- α-cristobalite SiO2(101) with 4.9 single silanols per nm², C atom (in C5H5MgO3; bonded to H, O and 2 C; one of 2 alike) of the adsorbed product of the step O-Mg(C5H5)* + O3 → O-Mg(C5H5O3)* (earlier: MgCp2 binds at O-H and loses Cp as CpH), coverage 0.61 per nm²: PBEsol ΔSCF on r2SCAN+rVV10 geometries (remark: not checked against measurements; the product may have lower forms) shift in carbon 1s binding energy from that of carbon bonded to H, 2 C and Mg in gaseous bis(cyclopentadienyl)magnesium 1.31 eV
- La2O3(0001) (hexagonal, hydroxylated, 10.0 OH/nm²), O atom (in AlClHO; bonded to H and Al; accepting an H bond from O) of the adsorbed product of the step O-AlMeCl* + H2O → O-AlCl(OH)* + CH4 (earlier: AlMe2Cl monomer binds at O-H and loses Me as CH4), areal coverage of 0.83 per square nanometer: r2SCAN ΔSCF on r2SCAN+rVV10 geometries (remark: its lab check passed, but had no case like this; one of several forms of this termination; the surface is metastable, as it has a lower form; the product may have lower forms; a little less sure, as it converged slowly) EB(O 1s) (adsorbate-free surface E_vac = 0, calibrated to one experimental line) 535.61 eV
- polar orthorhombic Pca2_1 phase of ZrO2 with 12.5% of its cations replaced by Al plane by plane in adjacent planes normal to its a axis and 3.12% of its O sites vacant for charge compensation, Zr28Al4O62 cell at its equilibrium lattice parameters: r2SCAN+rVV10 (remark: the polar phase is strongly distorted) Q_Bader(Zr), mean 2.69 e
- a-InGaZnO (In:Ga:Zn = 1:4:1), Zn atom (bonded to 4 O; 2.36 Å from the defect) at interstitial H (charge -1; as a hydroxyl; nearest metals Zn at 2.4 Å, Ga at 2.4 Å, Ga at 2.4 Å, Ga at 2.5 Å and Ga at 2.7 Å): r2SCAN meta-GGA (remark: such values missed their lab check; a learned potential made the glass; metals trap two of the electrons, and in HSE06 such forms are almost never as stable as charge +1; includes a lasting rearrangement of the glass) ⁶⁷Zn NMR quadrupolar coupling parameter C_Q 21.4 MHz, ηQ 0.35
- monoclinic zirconium(IV) oxide [#14], nitrogen–lanthanum defect pair (N_{O}–La_{Zr}), charge -1, spin 1/2, on the O site with 4 Zr at a mean 2.21 Å, about C1 symmetry, nucleus: O with 2 Zr at 1.98 to 2.07 Å and 1 La at 2.24 Å, 4.49 Å from the atom with the most spin: r2SCAN on HSE06 geometries (remark: this charge is never the stable one; in a test radical the isotropic part was over 25% off the all-electron value) isotropic hyperfine interaction with the oxygen-17 nucleus -9.53 MHz, A_dip(¹⁷O) (A∥ = A_iso + 2A_dip) -3.61 MHz
- carbon interstitial (C_i) in the vicinity of the SiO2–4H-SiC(11-20) interface, 1.3 Å into the amorphous SiO2 from interface 2, bonded to 1 C + 1 H + 1 O + 1 Si at charge +2, bonded to 1 O + 2 Si at charge -2: HSE06 hybrid DFT (remark: one site in one model; the defect moves or rebonds away from this site; this method missed its lab check) isotropic part of the C-13 hyperfine tensor on the atom with the most spin, charge state +1 23.0 MHz
- α-aluminum(III) oxide, fluorine–calcium defect pair (F_{O}–Ca_{Al}), charge -1, spin 1/2, about C1 symmetry, nucleus: O with 4 Al at 1.86 to 1.99 Å, 1.88 Å from the atom with the most spin: PBEsol on HSE06 geometries (remark: this charge is never the stable one) isotropic hyperfine interaction with the oxygen-17 nucleus -103 MHz, A_dip(¹⁷O) (A∥ = A_iso + 2A_dip) -5.44 MHz, ¹⁷O nuclear quadrupole coupling e²Qq/h 1.98 MHz, net spin within the atom's Voronoi cell 0.064 electrons
- tetragonal (P42/nmc) Hf0.5Zr0.5O2 with Ca on 6.25% of the cation sites and compensating vacancies on 3.12% of the O sites, clamped to the polar phase's (111) plane at +2% biaxial strain, in its own lowest orientation, one quasi-random Hf15Zr15Ca2O62 cell: r2SCAN meta-GGA (remark: the same calculation in r2SCAN+rVV10 missed its lab check; the tetragonal cell is distorted, and is tetragonal only on average) ΔE relative to the polar Pca2_1 film -23.6 meV per formula unit
- [Ce(C2F3O2)(H2O)8]²⁺(aq), tricapped trigonal prismatic, doublet, ligand bound by 1 carboxyl O; ligand, in any protonation state: trifluoroacetate: ωB97M-V/SMD//B3LYP-D4 with no outer waters WBI(Ce–O_carboxyl) 0.30, minimum Ce–water Wiberg bond order 0.28, greatest Ce–Ow Wiberg index among the water ligands 0.30
- 2H-aluminium nitride, oxygen on the nitrogen site (O_{N}), net spin moment: 1 μB for charge 0, 0 μB for charge -1: HISS (remark: one charge is never the lowest (negative U); such values missed their lab check) reorganization energy in charge state 0, from the optimized geometry of charge state -1 1.59 eV, reorganization energy in charge state -1, from the optimized geometry of charge state 0 1.53 eV
- monoclinic hafnium(IV) oxide [#14], zirconium–indium defect pair (Zr_{Hf}–In_{Hf}), charge +1, spin 1, about C1 symmetry, nucleus: O with 3 Hf at 2.10 to 2.15 Å and 1 O at 2.32 Å, 5.05 Å from the atom with the most spin: HSE06 hybrid DFT integrated p spin density inside the atomic PAW sphere 0.279 electrons
- the product complex of the gas-phase protolysis Sc(Me-amd)3 + HCl → Sc(Me-amd)2Cl + HMe-amd, singlet; HMe-amd: N,N'-dimethylacetamidine, Me-amd: N,N'-dimethylacetamidinate: ωB97X-D3(BJ) S − ΣS(free reactants) at 298 K, 1 bar -154.4 J/(mol K), Hirshfeld partial charge summed over the first reactant's atoms 0.22 e
- SnO2 glass, reaction Sn-O + H2O → Sn-OH + H-O of one molecule with one Sn-O bond, one bond selected for low ETS, r = 2.05 Å, CN(attacked Sn) = 5 O, CN(leaving O) = 3 Sn, θ(Sn–O–Sn) = 106° and 126° relative to the bond: r2SCAN on r2SCAN+rVV10 geometries (remark: not checked against measurements; a learned potential made the glass; other bonds change too; the search is unsure in glasses with a metal) ΔE(free molecule + empty glass → pre-reaction complex) -0.54 eV
- elemental silicon [#227], Si-site Re impurity at the 90-degree Shockley partial dislocation, Burgers vector 1/6⟨112⟩, line along ⟨110⟩, glide plane (111), core structure: glide set, with the double-period reconstruction, one defect per 15.4 Å of line: HSE06 on r2SCAN geometries (remark: the same calculation in r2SCAN missed its lab check) binding energy to the dislocation (positive = attractive) at a Fermi level 0.09 eV above the VBM 0.94 eV, binding energy to the dislocation (positive = attractive) at a Fermi level 0.97 eV above the VBM 1.09 eV
- (01-12) GaF3 at the fivefold site, ligand transfer F* + SOCl2 → Cl* + SOFCl, which hands Cl to a top Ga atom (originally bonded to 5 F), 2.01 nm² slab cell: rev-vdW-DF2//r2SCAN+rVV10 (remark: not checked against measurements; the ligand ends on another atom) overall reaction energy, separated reactants to separated products -0.22 eV, product desorption energy 0.20 eV
- N2O* → NO* + N* step on an Ru(0001) slab with 1.9 chd per nm² already adsorbed, 1.59 nm² cell, chd: 1,3-cyclohexadiene: optB88-vdW//rev-vdW-DF2 (remark: not checked against measurements) reaction energy for separately adsorbed reactants and products -1.99 eV
- Mg-Zr co-doped h-BN-like AlN (8.33% Mg, 8.33% Zr of cation sites), constrained to be planar, epitaxially strained to the (0001) plane of the wurtzite phase at -3% biaxial strain, single Al40Mg4Zr4N48 SQS: r2SCAN+rVV10 (remark: not checked against measurements) relative energy with respect to the wurtzite film 556.8 meV per formula unit
- cyclo[CCH2CH2CHCHCH2CH2CH](ads) + O(ads) → cyclo[CCCH2CH2CHCHCH2CH2](ads) + OH(ads) on Ir(100): harmonic transition-state theory on rev-vdW-DF2 (remark: this method missed its lab check on barriers) lg(kf/s⁻¹) at 200 °C, site-normalised, unit coverages 10.1, lg(kf/s⁻¹) at 300 °C, site-normalised, unit coverages 10.7, lg(kf/s⁻¹) at 400 °C, site-normalised, unit coverages 11.0, log10 of the reverse rate constant in s⁻¹ at 300 °C, per site at unit coverages 3.7
- F_O in amorphous Ga-Zn oxide (Ga:Zn = 1:1), on a threefold-coordinated O site with Ga (1.84, 1.89 Å) and Zn (1.91 Å) neighbors in the pristine host: HSE06 hybrid DFT (remark: a learned potential made the glass; not checked against measurements; one site in one model; includes a lasting rearrangement of the glass) Fermi level, counted upwards from the conduction band minimum, at which the ion takes two electrons and parts into a neutral O vacancy and a distant ion (charge +1) 0.03 eV
- amorphous ternary oxide containing indium and zinc in a mole ratio of 5 to 1, O atom (neighbours Zn at 2.00 Å (which has 5 O), Zn at 2.02 Å (4 O), Zn at 2.16 Å (5 O), In at 2.18 Å (5 O); 2.75 Å from the defect) at an O vacancy (charge 0; the missing O was bonded to 3 In; nearest metals In at 1.8 Å, In at 1.9 Å, In at 2.2 Å, Zn at 3.4 Å and Zn at 3.5 Å): HSE06 on r2SCAN geometries (remark: such values missed their lab check; a learned potential made the glass; it may ionize in a larger cell; includes a lasting rearrangement of the glass; the sign means little, as η is near 1) ¹⁷O C_Q -2.27 MHz, ηQ 0.84
- gas-phase ligand exchange Ir(hfac)(CO)2 + SiH3N(CH3)2 → Ir(N(CH3)2)(CO)2 + SiH3OC(CF3)(CHC(CF3)(O)), hfac: hexafluoroacetylacetonate: transition-state theory with Eckart tunneling on PW6B95-D3(BJ)//ωB97X-D3(BJ) (remark: not checked against measurements; a far lower saddle may exist) decadic logarithm of the reaction rate constant in cm³ per molecule per second at 100 °C in the high-pressure limit -25.3, decadic logarithm of the reaction rate constant in cm³ per molecule per second at 200 °C in the high-pressure limit -22.5, decadic logarithm of the reaction rate constant in cm³ per molecule per second at 300 °C in the high-pressure limit -21.6, decadic logarithm of the reaction rate constant in cm³ per molecule per second at 400 °C in the high-pressure limit -20.9
- silicon monovacancy near the interface of Si2N2O with the (001) face of silicon, 2.1 Å on the Si side of interface 2, site bonded to 4 Si atoms: HSE06 hybrid DFT (remark: one site in one model; one charge is only metastable; this method missed its lab check) +2/+1 trap level above the silicon valence band edge -0.20 eV, separation of the Si conduction-band bottom from the +2/+1 charge-state transition level, E_CBM − ε 1.32 eV, Fermi level above the amorphous Si2N2O VBM at which charge states +2 and +1 have equal formation energy 1.59 eV, (+2/+1) charge transition level below the CBM of amorphous Si2N2O 3.42 eV, 0/-1 trap level above the silicon valence band edge 1.14 eV, separation of the Si conduction-band bottom from the 0/-1 charge-state transition level, E_CBM − ε -0.01 eV
- amorphous ternary oxide containing indium and gallium in a mole ratio of 1 to 2, O atom (bonded to 3 Ga; 3.43 Å from the defect) at interstitial H (charge +1; as a hydroxyl; nearest metals Ga at 2.6 Å, Ga at 2.6 Å, Ga at 2.7 Å, Ga at 3.1 Å and In at 3.3 Å): HSE06 on r2SCAN geometries (remark: such values missed their lab check; a learned potential made the glass; includes a lasting rearrangement of the glass) ¹⁷O C_Q 6.18 MHz
- isolated MgO(100) slab of 7 cation planes built from the B1 (Fm-3m) phase, bare 3×3 supercell of 79 Å² with 1 Zn substituting for Mg, dopants in cation layer 2 from the surface: r2SCAN+rVV10 (remark: this method missed its lab check) segregation energy from the film center, negative if favorable -0.043 eV per Zn